First-principles data

H in Rh containing 1000 ppm Ir at 150 °C; PBE; migration barrier 0.480 eV; trap's binding energy -0.0126 eV
H in Cu containing 100 ppm Ti at 300 °C; VASP (PBEsol); migration barrier 0.410 eV; trap's binding energy 0.100 eV
D in Pd with 1000 ppm vacancies at 180 °C and +0.8 GPa; our DFT code (LDA) (remark: positive pressure is hydrostatic tension); migration barrier 0.292 eV; trap's binding energy 0.200 eV; log10 of the apparent D in m²/s -10.27
hydrogen at 480 °C in tungsten with 10 vacancies per million lattice sites; VASP (PBEsol); migration barrier 0.151 eV; trap's binding energy 1.34 eV; log10 of the apparent Sieverts' constant in mol/(m³ Pa^½) -1.46; log10 of the permeability in mol/(m s Pa^½) -14.14